Calculated properties

Task: estimate the DFT-r2SCAN result for a Cu substitutional on Zn in zinc-blende ZnS (net spin moment: 1 μB for charge 0, 0 μB for charge -1) (remark: such barriers missed their lab check, and real ones can be far lower).
Answer: hole capture barrier from Marcus theory (initial charge state -1) 0.34 eV

Task: estimate the DFT-r2SCAN result for Zr at the Rh/TiN coincidence phase boundary with (111) planes facing each other and Ti-terminated TiN (substituting on the most compressed Rh site, one solute atom per 1.00 nm², matched at 16:13 surface cells, rotated by 13.9°, TiN strained by -0.4% and -0.4%) (remark: not checked against measurements; an idealized interface, with no sites tried inside the TiN).
Answer: energy of the segregated solute minus that of the solute on a substitutional site in bulk Rh 0.29 eV

Task: estimate the LAK on r2SCAN geometries result for a Ga atom (with a share of the trapped electrons; neighbours O at 1.85, 1.89 and 1.91 Å; nearest metal Ga at 2.39 Å; 1.63 Å from the defect) at an O vacancy holding one H (charge -1; as H on metal; the missing O was bonded to 1 In and 2 Ga; nearest metals Ga at 1.4 Å, Ga at 1.6 Å, In at 2.4 Å, Ga at 2.9 Å and Ga at 3.4 Å) in amorphous ternary oxide containing indium and gallium in a mole ratio of 1 to 5 (remark: such values missed their lab check; a learned potential made the glass; metals trap two of the electrons, and in HSE06 such forms are almost never as stable as charge +1).
Answer: C_Q (e²qQ/h) of ⁷¹Ga -20.4 MHz and EFG tensor asymmetry 0.82

Q: What does r2SCAN-D4//ωB97X-D3(BJ) give for the gas-phase ion-pair formation e⁻ + NbF5(OMe2) → NbF5⁻ + Me2O⁺ + e⁻ (remark: not checked against measurements)?
A: The E_th (thermochemical, 0 K) is 8.89 eV.